According to PBEsol on rescaled r2SCAN geometries, an unsupported 1.34-nm-thick nanosheet with (110) faces, made of molybdenum [Im-3m] (6 atomic layers, 300 K, current along [1-1-1]) (remark: not checked against measurements) has a ballistic conductance per unit width G/W of 24.5 G₀/nm, an area-normalized ballistic conductance of 1.43 ×10¹⁵ S/m², a ratio of ballistic conductance per cross-sectional area to that of the bulk of 1.11 and a CRTA conductivity divided by the bulk value at identical τ of 0.910. At the RPBE on rescaled r2SCAN geometries level, an unsupported 2.97-nm-thick nanosheet with (111) faces, made of cobalt disilicide [Fm-3m] (29 atomic layers, both faces Si-terminated and cut 1.53 Å above the next Si layer, 300 K, current along [1-21]) (remark: not checked against measurements) shows a ballistic conductance per unit width for a Fermi level shift of -0.2 eV of 31.5 G₀/nm, a ballistic conductance per unit width for a Fermi level shift of -0.1 eV of 29.2 G₀/nm, a ballistic conductance per unit width for a Fermi level shift of +0.1 eV of 26.9 G₀/nm and a ballistic conductance per unit width for a Fermi level shift of +0.2 eV of 25.0 G₀/nm. At the r2SCAN level, an unsupported 3.93-nm-thick nanosheet with (100) faces, made of copper [Fm-3m] (22 atomic layers, 300 K, current along [011]) (remark: not checked against measurements) shows a ballistic conductance per unit width G/W of 59.6 G₀/nm, an area-normalized ballistic conductance of 1.17 ×10¹⁵ S/m², a ratio of ballistic conductance per cross-sectional area to that of the bulk of 0.999 and a CRTA conductivity divided by the bulk value at identical τ of 0.961. According to RPBE on rescaled r2SCAN geometries, an unsupported 0.84-nm-thick nanosheet with (10-10) faces, made of molybdenum phosphide [P-6m2] (6 atomic layers, unlike faces with the top one P-terminated, 300 K, current along [1-210]) (remark: not checked against measurements) has a ballistic conductance per unit width G/W of 7.69 G₀/nm, an area-normalized ballistic conductance of 0.704 ×10¹⁵ S/m², a ratio of ballistic conductance per cross-sectional area to that of the bulk of 1.17 and a CRTA conductivity divided by the bulk value at identical τ of 0.660. According to PBEsol + non-self-consistent spin-orbit coupling on rescaled r2SCAN geometries, an unsupported 2.41-nm-thick nanosheet with (100) faces, made of cobalt monosilicide [P2_13] (44 atomic layers, both faces Co/Si-terminated and cut 0.87 Å above the next Co/Si layer, 300 K, current along the more conductive in-plane <100> axis) (remark: not checked against measurements; functionals differ widely on its moments) has a ballistic conductance per unit width for a Fermi level shift of -0.2 eV of 7.81 G₀/nm, a ballistic conductance per unit width for a Fermi level shift of -0.1 eV of 5.36 G₀/nm, a ballistic conductance per unit width for a Fermi level shift of +0.1 eV of 5.70 G₀/nm and a ballistic conductance per unit width for a Fermi level shift of +0.2 eV of 5.99 G₀/nm. At the RPBE on rescaled r2SCAN geometries level, an unsupported 1.75-nm-thick nanosheet with (110) faces, made of rhodium [Fm-3m] (13 atomic layers, 300 K, current along [1-10]) (remark: not checked against measurements; functionals differ widely on its moments) shows a ballistic conductance per unit width for a Fermi level shift of -0.2 eV of 36.7 G₀/nm, a ballistic conductance per unit width for a Fermi level shift of -0.1 eV of 38.3 G₀/nm, a ballistic conductance per unit width for a Fermi level shift of +0.1 eV of 38.0 G₀/nm and a ballistic conductance per unit width for a Fermi level shift of +0.2 eV of 41.7 G₀/nm. At the r2SCAN level, a free-standing 0.85 nm thick (0001) film of Ru [P63/mmc] (4 atomic layers, 300 K, current along [11-20]) (remark: not checked against measurements) shows a ballistic conductance per unit width G/W of 20.0 G₀/nm, an area-normalized ballistic conductance of 1.82 ×10¹⁵ S/m², a ratio of ballistic conductance per cross-sectional area to that of the bulk of 1.25 and a CRTA conductivity divided by the bulk value at identical τ of 0.974. According to r2SCAN, an unsupported 0.23-nm-thick nanosheet with (111) faces, made of titanium aluminide [P4/mmm] (indices of the four-atom cell, 1 atomic layer, 300 K, current along [1-10]) (remark: not checked against measurements; magnetic here, unlike the bulk, perhaps spuriously) has a ballistic conductance per unit width G/W of 3.56 G₀/nm, an area-normalized ballistic conductance of 1.19 ×10¹⁵ S/m², a ratio of ballistic conductance per cross-sectional area to that of the bulk of 1.42, a CRTA conductivity divided by the bulk value at identical τ of 1.77 and a relative contribution of the majority spin channel to the total ballistic conductance of 56 %. According to PBEsol on rescaled r2SCAN geometries, an unsupported 0.23-nm-thick nanosheet with (110) faces, made of molybdenum disilicide [I4/mmm] (1 atomic layer, 300 K, current along [1-1-1]) (remark: not checked against measurements) has a ballistic conductance per unit width for a Fermi level shift of -0.2 eV of 4.41 G₀/nm, a ballistic conductance per unit width for a Fermi level shift of -0.1 eV of 4.79 G₀/nm, a ballistic conductance per unit width for a Fermi level shift of +0.1 eV of 5.52 G₀/nm and a ballistic conductance per unit width for a Fermi level shift of +0.2 eV of 5.49 G₀/nm. According to PBEsol on rescaled r2SCAN geometries, an unsupported 0.79-nm-thick nanosheet with (001) faces, made of dimolybdenum nitride [I4_1/amd] (12 atomic layers, 300 K, current along the less conductive in-plane <100> axis) (remark: not checked against measurements) has a ballistic conductance per unit width G/W of 3.96 G₀/nm, an area-normalized ballistic conductance of 0.390 ×10¹⁵ S/m², a ratio of ballistic conductance per cross-sectional area to that of the bulk of 0.409 and a CRTA conductivity divided by the bulk value at identical τ of 0.279. According to r2SCAN, an unsupported 0.64-nm-thick nanosheet with (110) faces, made of IrAl [Pm-3m] (3 atomic layers, with 7.9 O atoms/nm² adsorbed in an ordered layer on the top face, 300 K, current along [1-10]) (remark: not checked against measurements) has a ballistic conductance per unit width for a Fermi level shift of -0.2 eV of 3.83 G₀/nm, a ballistic conductance per unit width for a Fermi level shift of -0.1 eV of 4.08 G₀/nm, a ballistic conductance per unit width for a Fermi level shift of +0.1 eV of 3.74 G₀/nm and a ballistic conductance per unit width for a Fermi level shift of +0.2 eV of 3.58 G₀/nm. According to RPBE on rescaled r2SCAN geometries, an unsupported 1.35-nm-thick nanosheet with (110) faces, made of tungsten [Im-3m] (6 atomic layers, 300 K, current along [001]) (remark: not checked against measurements) has a ballistic conductance per unit width G/W of 19.7 G₀/nm, an area-normalized ballistic conductance of 1.12 ×10¹⁵ S/m², a ratio of ballistic conductance per cross-sectional area to that of the bulk of 1.25 and a CRTA conductivity divided by the bulk value at identical τ of 1.09. At the RPBE on rescaled r2SCAN geometries level, an unsupported 0.76-nm-thick nanosheet with (10-10) faces, made of tantalum nitride [P-6m2] (6 atomic layers, unlike faces with the top one Ta-terminated, 300 K, current along [0001]) (remark: not checked against measurements) shows a ballistic conductance per unit width G/W of 4.18 G₀/nm, an area-normalized ballistic conductance of 0.421 ×10¹⁵ S/m², a ratio of ballistic conductance per cross-sectional area to that of the bulk of 15.1 and a CRTA conductivity divided by the bulk value at identical τ of 16.5. At the RPBE on rescaled r2SCAN geometries level, an unsupported 0.72-nm-thick nanosheet with (110) faces, made of scandium trialuminide [Pm-3m] (5 atomic layers, both faces Al-terminated, with 4.2 Cl atoms/nm² adsorbed in an ordered layer on the top face, 300 K, current along [1-10]) (remark: not checked against measurements) shows a ballistic conductance per unit width G/W of 4.60 G₀/nm, an area-normalized ballistic conductance of 0.488 ×10¹⁵ S/m², a ratio of ballistic conductance per cross-sectional area to that of the bulk of 0.868, a CRTA conductivity divided by the bulk value at identical τ of 0.584 and a G_bal/G_bal,clean along the same crystal direction of 0.742. At the RPBE on rescaled r2SCAN geometries level, an unsupported 0.2-nm-thick nanosheet with (110) faces, made of nickel monoaluminide [Pm-3m] (1 atomic layer, 300 K, current along [1-10]) (remark: not checked against measurements) shows a ballistic conductance per unit width G/W of 4.25 G₀/nm, an area-normalized ballistic conductance of 1.60 ×10¹⁵ S/m², a ratio of ballistic conductance per cross-sectional area to that of the bulk of 1.60 and a CRTA conductivity divided by the bulk value at identical τ of 1.93. At the RPBE on rescaled r2SCAN geometries level, a free-standing 0.45 nm thick (110) film of WSi2 [I4/mmm] (2 atomic layers, 300 K, current along [1-1-1]) (remark: not checked against measurements) shows a ballistic conductance per unit width G/W of 5.56 G₀/nm, an area-normalized ballistic conductance of 0.939 ×10¹⁵ S/m², a ratio of ballistic conductance per cross-sectional area to that of the bulk of 5.89 and a CRTA conductivity divided by the bulk value at identical τ of 3.34.